Computed values

- initially bare tetragonal SrTiO3(001), TiO2-ended, after replacing 9.9 O per nm² by 2 F each, reaction O(surface) + F2(g) → 2 F(surface) + 1/2 O2(g), 1.21 nm² cell: RPBE//r2SCAN+rVV10 (remark: not checked against measurements; a rebuilt layer, which a real surface needn't reach; the slab may be too thin) mean reaction energy (from zero up to this coverage) -5.02 eV
- AlN (aluminum nitride), complex of an Al vacancy and a substitutional Hf impurity at the Al site (V_Al–Hf_Al), charge 0, spin 1, about Cs symmetry, nucleus: Al with 4 N at 1.87 to 1.89 Å, 1.87 Å from the atom with the most spin, mean of 2 alike, the lower in isotropic coupling's size of 2 such: r2SCAN on HSE06 geometries (remark: the isotropic part lacks core polarization) isotropic ²⁷Al hyperfine coupling a -15.0 MHz, axial ²⁷Al hyperfine coupling b (A∥ = a + 2b) 0.48 MHz
- interstitial O near the interface of SiO2 with the polar 4H-SiC faces, (0001) and (000-1), 0.3 Å into the 4H-SiC from interface 1, the Si face, (0001), of 4H-SiC against SiO2, bonded to 1 C + 1 Si at charge 0, bonded to 4 Si at charge -2: TASK (remark: one site in one model; shallow levels aren't counted) stable charge across the gap of 4H-SiC 0.00 e
- H-decorated V_Si near the Si4O5N2/Si(001) interface, 1.0 Å into the Si from interface 1: HISS (remark: one site in one model; the passivant doesn't stay bonded at the defect; the defect moves or rebonds away from this site; the same calculation in HSE06 missed its lab check) transition level above valence band of Si (+1/0) 0.88 eV
- As2Se3 (arsenic(III) selenide) in C2/m, no. 12, substitutional vanadium impurity at the As site, on the 4i site with 6 Se neighbours at a mean 2.68 Å, in the growth that favours it most, with chemical potentials relative to the elements of -2.25 eV for V and 0 eV for As: r2SCAN+rVV10 with HSE06 band edges (remark: not checked against measurements) formation energy with Fermi level in mid gap 0.03 eV
- rutile germanium oxide in P4_2/mnm, no. 136, substitutional Rh impurity at the Ge site (Rh_Ge), charge +1, spin 1, about D2h symmetry, nucleus: Ge with 6 O at 1.85 to 1.91 Å, 2.93 Å from the atom with the most spin, mean of 2 alike: PBEsol on HSE06 geometries quadrupole coupling eQVzz/h of ⁷³Ge 18.2 MHz, net spin on the atom (in its Voronoi cell) -0.003 electrons
- Cl-passivated Ge(001)-(2×1), neutral Te atom on Ge's site, 1.28 nm² cell: rev-vdW-DF2//r2SCAN+rVV10 (remark: r2SCAN+rVV10 missed its lab check) segregation energy from the ninth atomic layer to the top atomic layer (negative if favourable) -1.37 eV, segregation energy from the ninth atomic layer to the second atomic layer (negative if favourable) -1.14 eV, segregation energy from the ninth atomic layer to the third atomic layer (between the dimer rows) (negative if favourable) -0.23 eV, segregation energy from the ninth atomic layer to the fourth atomic layer (between the dimer rows) (negative if favourable) -0.27 eV, segregation energy from the ninth atomic layer to the fourth atomic layer (under a dimer row) (negative if favourable) -0.04 eV, segregation energy from the ninth atomic layer to the sixth atomic layer (negative if favourable) -0.07 eV
- aqueous cleavage of the Si-O bond of SiH2(SiH3)-OH (a cluster model of silicon) by F⁻, 3 further explicit waters, etchant at 1 mol/L, associative path: PBE0-D3(BJ)/SMD//B3LYP-D4 (remark: this method missed its lab check; the change with temperature is unreliable; rough, as its top isn't a saddle) log10 of the Eyring rate per bond in s⁻¹ (80 °C, 1 mol/L of etchant) -1.4
- Rh(111) (clean), band of the scissor of NH2 bonded to N and Rh (one mode per cell) at the reacting site after the step N2H4 → NHNH2* + H* (N2H4 dissociates at a bond to H), 1.0 nm² cell: GGA-PBEsol (remark: such values missed their lab check in r2SCAN+rVV10; the product may have lower forms) harmonic wavenumber 1519 cm-1
- amorphous multicomponent oxide with In, Ga and Zn cations in a mole ratio of 1:3:6, Zn atom (bonded to 4 O; to 5 O without the defect; 2.59 Å from the defect) at an O vacancy holding one H (charge -1; as H on metal; the missing O was bonded to 1 Ga and 3 Zn; nearest metals Ga at 1.8 Å, Zn at 2.0 Å, Zn at 2.0 Å, Zn at 2.6 Å and In at 3.3 Å): LAK on r2SCAN geometries (remark: such values missed their lab check; a learned potential made the glass; it may ionize in a larger cell; metals trap two of the electrons, and in HSE06 such forms are almost never as stable as charge +1) quadrupole coupling C_Q of ⁶⁷Zn 17.2 MHz
- SiH3N(CH3)2* → N(CH3)2* + SiH3* on CoSi2(111) with Si termination and a CH2CHCH2 precoverage of 6.3 per nm², 1.12 nm² cell: harmonic transition-state theory on r2SCAN+rVV10//rev-vdW-DF2 (remark: the same calculation in rev-vdW-DF2 missed its lab check on clean surfaces' barriers; the surface itself rearranges; the barrier may be too high, as the path starts above the reactants' lowest state; the layer rearranges into a higher form than its reference, and a lower one may exist; the search may have missed a lower arrangement of the layer; the barrier may be too low, as DFT didn't follow the whole path; a lower path may have been missed; may be too fast, as any rise to the separated fragments isn't counted) log10 of the forward rate constant in s⁻¹ (200 °C) -72.1, log10 of the forward rate constant in s⁻¹ (300 °C) -58.0, log10 of the forward rate constant in s⁻¹ (400 °C) -48.2
- monoclinic hafnium dioxide, complex of Cu in an interstitial position and a substitutional Al impurity at the Hf site (Cu_i–Al_Hf), charge +1, spin 1/2, about C1 symmetry, nucleus: O with 1 Cu at 1.92 Å and 3 Hf at 2.12 to 2.18 Å, 1.92 Å from the atom with the most spin: HSE06 principal ¹⁷O hyperfine value (smallest in size) -14.5 MHz, principal ¹⁷O hyperfine value (middle in size) -14.7 MHz, principal ¹⁷O hyperfine value (largest in size) -56.1 MHz, core-polarization part of the isotropic ¹⁷O hyperfine coupling 10.7 MHz
- InP (indium(III) phosphide), complex of a substitutional Sn impurity at the In site and a substitutional Mg impurity at the In site (Sn_In–Mg_In), charge 0, atom: P with 1 Sn at 2.50 Å, 1 Mg at 2.55 Å and 2 In at 2.58 Å, 2.5 Å from the defect: HSE06 ΔSCF on r2SCAN geometries (remark: such values missed their lab check, which had only other elements; one k-point can split like atoms by about 0.3 eV) core-level P 2p binding-energy shift (relative to the perfect crystal) 0.04 eV
- a free-standing (001) film of 6 cation layers cut from monoclinic (P21/c) Hf0.5Zr0.5O2, Hf and Zr in alternate planes, with 3 H2O taken up on each face per 27 Å² cell: one-shot HSE06 on r2SCAN+rVV10 orbitals and geometries (remark: not checked against measurements; some molecules are loosely bound and turn easily; sensitive to the arrangement of H; the k-mesh can miss a band edge) electron affinity (from the bulk band edge, face with the higher vacuum level) 2.35 eV, electron affinity (from the bulk band edge, face with the lower vacuum level) 1.20 eV
- RuCp2 adsorbed on fluorinated anatase TiO2(001), with 4.7 terminal F per nm², coverage 0.78 per nm², intact: r2SCAN+rVV10 (remark: the real surface's reconstruction is left out) net Bader charge on the adsorbate 0.19 e, vacuum level shift on adsorption -1.29 eV
- MgZn7Se8 in F-43m, Re on Zn's site, an ordered alloy, on the 4b site with 4 Se neighbours at a mean 2.47 Å: HSE06 distance from the Re atom to its nearest neighbour, Se (charge +3) 2.35 Å, displacement of the Re atom from the lattice site (charge +3) 0.03 Å, distance from the Re atom to its nearest neighbour, Se (charge +2) 2.39 Å, displacement of the Re atom from the lattice site (charge +2) 0.02 Å, distance from the Re atom to its nearest neighbour, Se (charge +1) 2.42 Å, displacement of the Re atom from the lattice site (charge +1) 0.02 Å